Simulation summary

We ran r²SCAN+rVV10//rev-vdW-DF2 on the reaction cyclo[CH2CHCHCHCHCH]* → C6H6* + H* on Si/Ti-terminated Ti5Si3(0001) (remark: the same calculation in rev-vdW-DF2 missed its lab check; run without spin, with rev-vdW-DF2's change with spin added; the program warned about an electronic state) and found that its activation energy from the adsorbed reactant is 0.67 eV.
We ran DFT-HSE06 on the complex formed by lithium substituting for aluminum and titanium substituting for aluminum (Li_{Al}–Ti_{Al}) in 2H-aluminum nitride (charge 0, spin 1/2, about Cs symmetry, nucleus: Ti with 4 N at 1.84 to 1.93 Å, part of the defect, 4.97 Å from the atom with the most spin) (remark: transition-metal guests' couplings missed their lab check) and found that its ⁴⁷Ti isotropic hyperfine coupling constant is -0.66 MHz and its ⁴⁷Ti anisotropic hyperfine coupling b (A∥ = a + 2b) is -0.10 MHz.
When wurtzite-structure AlN containing 6.25 at.% magnesium and 2.08 at.% molybdenum relative to total cations (stress-free, one quasi-random Al44Mg3MoN48 cell, uniform polarization reversal through the layered hexagonal structure) is calculated with DFT-PBEsol (remark: not checked against measurements), the activation barrier for ferroelectric switching is 149.7 meV per formula unit, the energy of the polarization-reversed state with respect to the starting state, for a fixed dopant arrangement is -4.9 meV per formula unit and the spontaneous polarization Ps (half the switched charge along c) is 130.7 μC cm⁻².
We ran rev-vdW-DF2 on the reaction CH3OH* → CH3* + OH* on Mo(110) precovered with 2.9 (CH3)3CN per nm² (1.75 nm² cell) (remark: this method missed its lab check on clean surfaces' barriers; a structure isn't fully relaxed; a lower path, on which other bonds change too, may exist) and found that its activation energy from the adsorbed reactant is 1.20 eV, its reverse reaction barrier with respect to separately adsorbed products is 3.31 eV and its apparent activation energy relative to the gas-phase reactant is 0.72 eV.
When a surface Zr atom (bonded to 6 O, and to N of the adsorbate; 0.8 Å below the adsorbate-free surface's top heavy atom; one of 2 alike) beside intact adsorbed Ta(NMe2)5 on pristine (-111) facet of m-ZrO2 (coverage 0.75 per nm²) is calculated with PBEsol ΔSCF on r²SCAN+rVV10 geometries (remark: its lab check passed, but had no case like this; partly dissociated, with a bond stretched by over 18%; its calibration, in a metal, may not carry over; less sure for a transition metal in a compound), the Zr 3d5/2 binding energy (referenced to the vacuum level of the adsorbate-free surface, calibrated to one measured line) is 186.25 eV.
We ran DFT-r2SCAN on niobium substituting for magnesium (Nb_{Mg}) in MgZn3Se4 (magnesium zinc selenide) [P-43m, cubic] (an ordered alloy) and found that its d_min(Nb–Se), q = +3 is 2.43 Å, its off-centre displacement of the Nb atom at charge +3 is 0.02 Å, its d_min(Nb–Se), q = +2 is 2.49 Å, its off-centre displacement of the Nb atom at charge +2 is 0.01 Å, its d_min(Nb–Se), q = +1 is 2.55 Å and its off-centre displacement of the Nb atom at charge +1 is 0.01 Å.
When an In atom (bonded to 5 O; 2.78 Å from the defect) at interstitial H (charge -1; as H on metal; nearest metals Zn at 1.6 Å, Zn at 1.7 Å, In at 2.8 Å, Zn at 2.8 Å and Zn at 3.3 Å) in amorphous In-Zn-O with In:Zn = 1:2 is calculated with HSE06 on r²SCAN geometries (remark: such values missed their lab check, which had only other elements; a learned potential made the glass; usually not the lowest form at this charge), the C_Q (e²qQ/h) of ¹¹⁵In is 284 MHz.
When interstitial Si near the interface of SiO2 on Si(001) (model 3) (5.4 Å into the Si from interface 1, bonded to 4 Si at charge +2, bonded to 4 Si at charge -1) is calculated with DFT-r2SCAN (remark: one site in one model; a metastable level in HSE06; the defect moves or rebonds away from this site; its depth differs with its charge; the same calculation in HSE06 missed its lab check), the thermodynamic transition level ε(+1/0) relative to the Si valence band maximum is 0.35 eV.
When a Si vacancy near the interface of nitrided SiO2 on the polar faces of 4H-SiC (1.3 Å into the 4H-SiC from interface 2, the C face, (000-1), of 4H-SiC against nitrided SiO2, at a site bonded to 2 C + 2 N) is calculated with HISS (remark: one site in one model; the defect moves or rebonds away from this site; includes a wider rearrangement of the stack; not converged with the cell's size; the same calculation in HSE06 missed its lab check), the effective correlation energy U for defect charge q = +1 is -0.04 eV and the effective correlation energy U for defect charge q = 0 is 0.63 eV.
When silver interstitial migration in wurtzite beryllium oxide (path: the lowest for long-range travel within one plane, charge 0) is calculated with DFT-PBEsol (remark: a rival form or path lies close; the supercell may bias an open shell's anisotropy; not checked against measurements), the ΔP_min, lowest principal value of the transition-state elastic dipole tensor less the orientational average of the ground-state one (P > 0 for expansion) is 0.5 eV, the intermediate principal value of the saddle-point elastic dipole tensor relative to the orientation-averaged ground state (positive = expansive) is 2.7 eV and the highest principal value of the activation elastic dipole tensor (saddle point minus orientation-averaged ground state, positive for expansion) is 12.1 eV.
We ran LAK on r²SCAN geometries on an In atom (bonded to 5 O; to 6 O without the defect; 2.33 Å from the defect) at an O vacancy (charge +2; the missing O was bonded to 2 In and 1 Ga; nearest metals In at 2.3 Å, In at 2.3 Å, Ga at 3.2 Å, Ga at 3.3 Å and Ga at 3.3 Å) in amorphous oxide with a metal composition of In:Ga:Zn = 1:1:2 (remark: such values missed their lab check, which had only other elements; a learned potential made the glass; includes a lasting rearrangement of the glass) and found that its C_Q (e²qQ/h) of ¹¹⁵In is 288 MHz.
We ran HSE06 on r²SCAN+rVV10 geometries on Sr-substituted polar orthorhombic Hf0.5Zr0.5O2 with Sr on 3.12% of cation sites and 1.56% of the O sites vacant to compensate it ((111) film at +1% biaxial strain, one quasi-random Zr16Hf15SrO63 cell, uniform polarization reversal with oxygen crossing the cation planes, through Pbcm) and found that its calculated electronic band gap (at the transition state) is 4.98 eV.
We ran a mean-field microkinetic model on r²SCAN+rVV10//rev-vdW-DF2 (worse than guessing on published processes) on thermal ALD of CuAl on Al/Cu-terminated η2-CuAl(001) (axes b < c < a) from [Cu(Me-amd)]2, then AlI3, then H2 (doses: 10 Pa for 2 s then 100 Pa for 10 s then 100 Pa for 10 s, with 5 s purges, Me-amd: N,N'-dimethylacetamidinate) (remark: this model missed its lab check; growth from the precursor alone may be false; the precursor already loosens a ligand as it lands; the model has no sink for the precursor's carbon, so any that stays limits growth; self-limited growth, off the film's composition, with solid C favoured) and found that its net Al growth per cycle at 200 °C is 0.00 atoms/nm² and its net Cu growth per cycle at 200 °C is 0.17 atoms/nm².
We ran ωB97M-V//r²SCAN+rVV10 on the reaction O-H* + O-Sn(OH)3* → (O)2Sn(OH)2* + H2O (condensation; following O-H* + SnCl4 → O-SnCl3* + HCl and then O-SnCl3* + H2O → O-SnCl2(OH)* + HCl and then O-SnCl2(OH)* + H2O → O-SnCl(OH)2* + HCl and then O-SnCl(OH)2* + H2O → O-Sn(OH)3* + HCl; the grafted Sn is bonded to one O and one OH of the surface) on rutile SnO2(110), hydroxylated with 4.7 terminal OH/nm² and 4.7 bridging OH/nm² (1.29 nm² cell) (remark: not checked against measurements; sensitive to the slab's thickness) and found that its energy barrier is 0.11 eV and its overall activation energy, largest rise from any state to a later one, with desorption included is 1.25 eV.
When an ordered monolayer of the carboxylic acid C12H25NO2 (R-COOH → RCOO* + H*, R = 11-aminoundecyl, H* on a surface anion) on uncoated wurtzite-phase ZnO (10-10) is calculated with optB88-vdW on rev-vdW-DF2 geometries (remark: this kind of calculation missed its lab check), the energetically most favorable coverage on a per-molecule basis (out of 2.98, 3.98 and 4.47) is 2.98 molecules/nm².
We ran HSE06-D3(BJ)//r²SCAN+rVV10 on the etch step (*Ge)2(*GeH)Ge• + C2F6(g) → (*Ge)2(*GeH)GeF + CF3(CF2)(g) (the dangling bond taking F from C2F6) on H/Ge(100)-(2×1) with H-Ge-Ge-H dimers (1.28 nm² cell) (remark: this method missed its lab check on barriers; semilocal DFT tends to lower or remove radicals' barriers) and found that its activation barrier relative to the adsorbed reactants is 1.54 eV, its ΔE‡ measured from the separated reactants is 1.34 eV, its backward barrier from the surface-bound products is 1.01 eV and its overall activation energy (maximum energy rise from any state to any later state, desorption included) is 1.54 eV.